First-principles data

With r2SCAN+U, we obtain for monoclinic Rb<sub>5</sub>LiNiSi<sub>2</sub>O<sub>8</sub> [C2/c] a rubidium phonon band centre of 83 cm^-1, a lithium phonon band centre of 459 cm^-1, a nickel phonon band centre of 260 cm^-1, a silicon phonon band centre of 577 cm^-1 and an oxygen phonon band centre of 445 cm^-1. Calculations on monoclinic Rb<sub>2</sub>(H<sub>3</sub>PO<sub>4</sub>)(SeO<sub>4</sub>) [Pc] with r²SCAN yield a rubidium phonon band centre of 77 cm^-1, a hydrogen phonon band centre of 1529 cm^-1, a phosphorus phonon band centre of 619 cm^-1, a selenium phonon band centre of 326 cm^-1 and an oxygen phonon band centre of 459 cm^-1. With r²SCAN, we obtain for rhombohedral Mg<sub>2</sub>InCr<sub>3</sub>S<sub>8</sub> [R-3m] a magnesium phonon band centre of 258 cm^-1, an indium phonon band centre of 125 cm^-1, a chromium phonon band centre of 230 cm^-1 and a sulfur phonon band centre of 259 cm^-1. Calculations on galaxite (MnAl<sub>2</sub>O<sub>4</sub>) with r2SCAN+U yield a manganese phonon band centre of 227 cm^-1, an aluminum phonon band centre of 415 cm^-1 and an oxygen phonon band centre of 503 cm^-1. With r2SCAN+rVV10, we obtain for orthorhombic GeTe<sub>2</sub>F<sub>12</sub> [Pnnm] a germanium phonon band centre of 315 cm^-1, a tellurium phonon band centre of 178 cm^-1 and a fluorine phonon band centre of 317 cm^-1. Calculations on Ca2Zr3O8 [C2/m] with r²SCAN yield a calcium phonon band centre of 210 cm^-1, a zirconium phonon band centre of 226 cm^-1 and an oxygen phonon band centre of 421 cm^-1. Calculations on orthorhombic VAu<sub>2</sub> [Immm] with r²SCAN yield a vanadium phonon band centre of 196 cm^-1 and a gold phonon band centre of 97 cm^-1. Calculations on BaSr2Ca2F10 [I4/mmm] with r²SCAN yield a barium phonon band centre of 119 cm^-1, a strontium phonon band centre of 153 cm^-1, a calcium phonon band centre of 202 cm^-1 and a fluorine phonon band centre of 249 cm^-1. With r²SCAN, we obtain for tetragonal LiTlO<sub>2</sub> [I4<sub>1</sub>/amd] a lithium phonon band centre of 224 cm^-1, a thallium phonon band centre of 113 cm^-1 and an oxygen phonon band centre of 305 cm^-1. Calculations on monoclinic BaMn(PO<sub>4</sub>)<sub>2</sub> [C2/m] with r2SCAN+U yield a barium phonon band centre of 91 cm^-1, a manganese phonon band centre of 354 cm^-1, a phosphorus phonon band centre of 631 cm^-1 and an oxygen phonon band centre of 513 cm^-1. With r2SCAN+rVV10, we obtain for orthorhombic BaTb<sub>2</sub>S<sub>4</sub> [Pnma] a barium phonon band centre of 93 cm^-1, a terbium phonon band centre of 108 cm^-1 and a sulfur phonon band centre of 224 cm^-1. Calculations on SrCaF4 [P4/mmm] with r²SCAN yield a strontium phonon band centre of 157 cm^-1, a calcium phonon band centre of 213 cm^-1 and a fluorine phonon band centre of 260 cm^-1. With r²SCAN, we obtain for cubic Ti<sub>4</sub>ON<sub>3</sub> [Pm-3m] a titanium phonon band centre of 224 cm^-1, an oxygen phonon band centre of 443 cm^-1 and a nitrogen phonon band centre of 517 cm^-1. Calculations on monoclinic Li<sub>6</sub>Zr<sub>2</sub>O<sub>7</sub> [C2/c] with r²SCAN yield a lithium phonon band centre of 383 cm^-1, a zirconium phonon band centre of 233 cm^-1 and an oxygen phonon band centre of 397 cm^-1. Calculations on hexagonal Ba<sub>3</sub>Sr<sub>3</sub>As<sub>4</sub>P<sub>2</sub> [P-62m] with r2SCAN+rVV10 yield a barium phonon band centre of 92 cm^-1, a strontium phonon band centre of 111 cm^-1, an arsenic phonon band centre of 130 cm^-1 and a phosphorus phonon band centre of 209 cm^-1. Calculations on trigonal RhSeF [P3m1] with r2SCAN+rVV10 yield a rhodium phonon band centre of 198 cm^-1, a selenium phonon band centre of 208 cm^-1 and a fluorine phonon band centre of 241 cm^-1. Calculations on orthorhombic CaLuO(BO<sub>3</sub>) [Pnma] with r²SCAN yield a calcium phonon band centre of 232 cm^-1, a lutetium phonon band centre of 137 cm^-1, a boron phonon band centre of 889 cm^-1 and an oxygen phonon band centre of 467 cm^-1. Calculations on MgZn4Se5 [P3m1] with r²SCAN yield a magnesium phonon band centre of 266 cm^-1, a zinc phonon band centre of 144 cm^-1 and a selenium phonon band centre of 153 cm^-1. With r²SCAN, we obtain for skutterudite IrP<sub>3</sub> an iridium phonon band centre of 169 cm^-1 and a phosphorus phonon band centre of 368 cm^-1. With r2SCAN+rVV10, we obtain for Zn2GaCr3Te8 [R-3m] a zinc phonon band centre of 134 cm^-1, a gallium phonon band centre of 124 cm^-1, a chromium phonon band centre of 209 cm^-1 and a tellurium phonon band centre of 114 cm^-1. With r2SCAN+U, we obtain for trigonal K<sub>3</sub>U<sub>2</sub>ZrO<sub>9</sub> [P3m1] a potassium phonon band centre of 131 cm^-1, a uranium phonon band centre of 169 cm^-1, a zirconium phonon band centre of 218 cm^-1 and an oxygen phonon band centre of 332 cm^-1. Calculations on monoclinic CaPO<sub>3</sub> [P2<sub>1</sub>/c] with r²SCAN yield a calcium phonon band centre of 215 cm^-1, a phosphorus phonon band centre of 601 cm^-1 and an oxygen phonon band centre of 473 cm^-1. With r2SCAN+rVV10, we obtain for K6MnS4 [P63mc] a potassium phonon band centre of 118 cm^-1, a manganese phonon band centre of 166 cm^-1 and a sulfur phonon band centre of 182 cm^-1. With r²SCAN, we obtain for monoclinic Bi<sub>3</sub>O<sub>4</sub>F [P2/c] a bismuth phonon band centre of 109 cm^-1, an oxygen phonon band centre of 374 cm^-1 and a fluorine phonon band centre of 160 cm^-1. Calculations on orthorhombic BaSrSi [Pnma] with r²SCAN yield a barium phonon band centre of 64 cm^-1, a strontium phonon band centre of 101 cm^-1 and a silicon phonon band centre of 176 cm^-1. With r²SCAN, we obtain for tetragonal CrH<sub>2</sub> [I4/mmm] a chromium phonon band centre of 195 cm^-1 and a hydrogen phonon band centre of 1039 cm^-1. With r2SCAN+rVV10, we obtain for hexagonal Ba<sub>2</sub>Zn<sub>2</sub>Bi<sub>2</sub>O [P6<sub>3</sub>/mmc] a phonon band center of 133 cm^-1, a first-moment Debye temperature of 255 K, a max. phononic bandgap width of 160 cm^-1, a zero-point energy of 24.7 meV atom⁻¹ and a constant-volume specific heat capacity at 298 K of 0.198 J/g·K. With r²SCAN, we obtain for cubic MoFeSi [F-43m] a molybdenum phonon band centre of 216 cm^-1, an iron phonon band centre of 287 cm^-1 and a silicon phonon band centre of 337 cm^-1. With r2SCAN+rVV10, we obtain for hexagonal Cs<sub>6</sub>K<sub>3</sub>AlSb<sub>4</sub> [P6<sub>3</sub>/mmc] a cesium phonon band centre of 50 cm^-1, a potassium phonon band centre of 104 cm^-1, an aluminum phonon band centre of 242 cm^-1 and an antimony phonon band centre of 77 cm^-1. With r²SCAN, we obtain for Ca2Bi2O2S3 [C2/m] a calcium phonon band centre of 192 cm^-1, a bismuth phonon band centre of 91 cm^-1, an oxygen phonon band centre of 368 cm^-1 and a sulfur phonon band centre of 186 cm^-1. With r²SCAN, we obtain for pyrochlore Y<sub>2</sub>Ru<sub>2</sub>O<sub>7</sub> a phonon band center of 354 cm^-1, a first-moment Debye temperature of 680 K, a max. phononic bandgap width of 9 cm^-1, a zero-point energy of 65.9 meV atom⁻¹ and a constant-volume specific heat capacity at 298 K of 0.429 J/g·K. With r²SCAN, we obtain for triclinic V<sub>2</sub>S<sub>3</sub> [P-1] a vanadium phonon band centre of 200 cm^-1 and a sulfur phonon band centre of 270 cm^-1.